Computed values

Within r2SCAN+D4, N substituting for O (site 3 of 4) in ordered CuIn0.75Ga0.25O2 (No. 10) (1 of 16 replaced) is found to have a total spin magnetic moment of the cell of 1 Bohr magnetons and a largest atomic spin magnetic moment of 0.180 Bohr magnetons.
Within rVV10, C substituting for O in zircon-type ZrSiO4 (1 of 24 replaced) is found to have a total spin magnetic moment of the cell of 2 Bohr magnetons and a largest atomic spin magnetic moment of 0.743 Bohr magnetons.
Si substituting for Ge in Co4Ga3Ge (R3) (1 in 4) was studied in GGA-PBEsol (remark: doubtful: two programs disagree under PBEsol), where its total spin magnetic moment of the cell equals 6.597 Bohr magnetons.
Pb substituting for Y (site 1 of 2) in lanthanum yttrium oxide (La3YO6) (No. 148) (1 of 4 replaced) was studied in GGA-PBEsol, where its total spin magnetic moment of the cell equals 1 Bohr magnetons and its largest atomic spin magnetic moment equals 0.194 Bohr magnetons.
N substituting for O (site 1 of 3) in aluminum hafnium niobium oxide (AlHfNbO6) (No. 102) (8.33% N doping) was studied in r2SCAN+D3(BJ)-ATM, where its total spin magnetic moment of the cell equals 1 Bohr magnetons and its largest atomic spin magnetic moment equals 0.692 Bohr magnetons.
A neutral vacancy on the F sublattice in sodium strontium rhodium fluoride (NaSrRhF6) (No. 149) (27 atoms per supercell) was studied in vdW-DF-C09, where its total spin magnetic moment of the cell equals 1 Bohr magnetons and its largest atomic spin magnetic moment equals 0.803 Bohr magnetons.
Within GGA-PBEsol, Ge substituting for Si (next to 6 Co, 1 Fe and 6 Si) in FeCo3Si4 (R3) (1 in 16) (remark: doubtful) is found to have a total spin magnetic moment of the cell of 3.614 Bohr magnetons.
Within AM05, a neutral O vacancy (site 1 of 7) in K2Cu3Ge5O14 (P-1) (48-atom cell) is found to have a total spin magnetic moment of the cell of 3.999 Bohr magnetons and a largest atomic spin magnetic moment of 0.560 Bohr magnetons.
Within PBEsol+SOC, a neutral W vacancy in WO3 (P63/mcm) (24-atom cell) is found to have a total spin magnetic moment of the cell of 3.939 Bohr magnetons, a largest atomic spin magnetic moment of 0.796 Bohr magnetons and a maximum magnitude of the site-projected orbital moment of 0.007 Bohr magnetons.
Within GGA-PBEsol, Ta substituting for Sc in thortveitite-type scandium disilicate (1 of 6 replaced) (remark: doubtful: the moment doesn't fit the electron count, so bands are partly filled on this k-mesh) is found to have a total spin magnetic moment of the cell of 1.87 Bohr magnetons and a largest atomic spin magnetic moment of 0.806 Bohr magnetons.
Within LDA+U, a neutral vacancy on the H sublattice (site 2 of 3) in CoCNO2H5Cl2 (No. 15) (48 atoms per supercell) (remark: doubtful: the moment doesn't fit the electron count, so bands are partly filled on this k-mesh) is found to have a total spin magnetic moment of the cell of 12.31 Bohr magnetons and a largest atomic spin magnetic moment of 2.593 Bohr magnetons.
Bi substituting for Pb in AgPb2ClBr4 (C2/m) (1 in 6) was studied in r²SCAN, where its total spin magnetic moment of the cell equals 1 Bohr magnetons and its largest atomic spin magnetic moment equals 0.439 Bohr magnetons.
Fe substituting for Nb (site 2 of 2) in tantalum niobium molybdenum sulfide (TaNb2MoS8) (No. 1) (1 of 4 replaced) was studied in HISS, where its total spin magnetic moment of the cell equals 4.985 Bohr magnetons and its largest atomic spin magnetic moment equals 3.498 Bohr magnetons.
Within GAM, Sb substituting for Te in ordered KTe0.5S1.5 (No. 14) (1 of 4 replaced) is found to have a total spin magnetic moment of the cell of 1 Bohr magnetons and a largest atomic spin magnetic moment of 0.156 Bohr magnetons.
Within r2SCAN+D3(BJ), a neutral vacancy on the F sublattice (site 3 of 3) in cesium yttrium fluoride (CsY2F7) (No. 65) (40 atoms per supercell) is found to have a total spin magnetic moment of the cell of 1 Bohr magnetons and a largest atomic spin magnetic moment of 0.069 Bohr magnetons.
Within EV93, a neutral Li-on-Th antisite in lithium thorium thallium sulfide (Li2ThTl2S4) (No. 12) (36 atoms per supercell) (remark: doubtful: the moment doesn't fit the electron count, so bands are partly filled on this k-mesh) is found to have a total spin magnetic moment of the cell of 0.785 Bohr magnetons and a largest atomic spin magnetic moment of 0.081 Bohr magnetons.
Within PBEsol+D3(BJ), a neutral H interstitial in Rb2NaAlH6 (Fm-3m) (40-atom cell) is found to have a total spin magnetic moment of the cell of 0.926 Bohr magnetons and a largest atomic spin magnetic moment of 0.082 Bohr magnetons.
Re substituting for Lu in fergusonite LuNbO4 (C2/c) (1 in 4) was studied in LDA, where its total spin magnetic moment of the cell equals 2 Bohr magnetons and its largest atomic spin magnetic moment equals 1.610 Bohr magnetons.
Within GGA-PBEsol, O substituting for Cl (2-fold site) in magnesium thallium chloride (MgTl2Cl4) (No. 12) (8.33% O doping) is found to have a total spin magnetic moment of the cell of 1 Bohr magnetons and a largest atomic spin magnetic moment of 0.228 Bohr magnetons.
P substituting for Se (next to 1 Cd and 3 Mg) in magnesium cadmium zinc selenide (MgCdZnSe3) (No. 156) (1 of 12 replaced) was studied in PBEsol+D3(BJ) (remark: doubtful: the moment doesn't fit the electron count, so bands are partly filled on this k-mesh), where its total spin magnetic moment of the cell equals 0.615 Bohr magnetons and its largest atomic spin magnetic moment equals 0.152 Bohr magnetons.
Bi substituting for Si in monoclinic lanthanum oxyorthosilicate (1 of 4 replaced) was studied in r²SCAN, where its total spin magnetic moment of the cell equals 1 Bohr magnetons and its largest atomic spin magnetic moment equals 0.402 Bohr magnetons.
Nb substituting for Mg (site 2 of 2) in magnesium orthosilicate (No. 164) (1 of 12 replaced) was studied in r²SCAN, where its total spin magnetic moment of the cell equals 3 Bohr magnetons and its largest atomic spin magnetic moment equals 1.706 Bohr magnetons.
Within GGA-PBEsol, a neutral vacancy on the Pd sublattice (site 1 of 5) in chromium palladium telluride (CrPd14Te) (No. 123) (32 atoms per supercell) (remark: doubtful) is found to have a total spin magnetic moment of the cell of 4.949 Bohr magnetons.
Within vdW-DF-cx, Ag substituting for K in KFeO2 (I-42d) (1 in 8) is found to have a total spin magnetic moment of the cell of 0.000 Bohr magnetons and a largest atomic spin magnetic moment of 3.551 Bohr magnetons.
Within GGA-PBEsol, Cr substituting for Ag in delafossite AgAlO2 (R-3m) (7.69% Cr) is found to have a total spin magnetic moment of the cell of 5 Bohr magnetons and a largest atomic spin magnetic moment of 3.326 Bohr magnetons.
Within N12, Sn substituting for Sb (site 2 of 2) in ordered AlAs0.4Sb0.6 (No. 8) (1 of 9 replaced) (remark: doubtful) is found to have a total spin magnetic moment of the cell of 0.008 Bohr magnetons and a largest atomic spin magnetic moment of 0.001 Bohr magnetons.
Within HSE06, a neutral N interstitial in iron gallium silicide (Fe2GaSi) (No. 123) (32 atoms per supercell) (remark: doubtful) is found to have a total spin magnetic moment of the cell of 0.018 Bohr magnetons.
Ni substituting for Zn (site 2 of 2) in ordered Mg0.25Zn0.75O (No. 12) (16.7% Ni doping) was studied in r²SCAN, where its total spin magnetic moment of the cell equals 2 Bohr magnetons and its largest atomic spin magnetic moment equals 1.675 Bohr magnetons.
Within r²SCAN, Mn substituting for Sn in 4H-SnS2 (P63mc) (1 in 18) is found to have a total spin magnetic moment of the cell of 3 Bohr magnetons and a largest atomic spin magnetic moment of 3.219 Bohr magnetons.
Mn substituting for Sb (site 4 of 4) in Sb4Te3 (R-3m) (3.12% Mn) was studied in LDA (remark: doubtful: the moment doesn't fit the electron count, so bands are partly filled on this k-mesh), where its total spin magnetic moment of the cell equals 4.931 Bohr magnetons and its largest atomic spin magnetic moment equals 4.035 Bohr magnetons.
Within GGA-PBEsol, Bi substituting for Ti in K2HTiF7 (No. 11) (1 of 4 replaced) is found to have a total spin magnetic moment of the cell of 1 Bohr magnetons and a largest atomic spin magnetic moment of 0.162 Bohr magnetons.
Within r2SCAN+D3(BJ), Si substituting for Ga (next to 1 In and 3 Se) in In4Ga2TeSe5 (No. 156) (1 of 6 replaced) (remark: doubtful: the moment doesn't fit the electron count, so bands are partly filled on this k-mesh) is found to have a total spin magnetic moment of the cell of 0.500 Bohr magnetons and a largest atomic spin magnetic moment of 0.060 Bohr magnetons.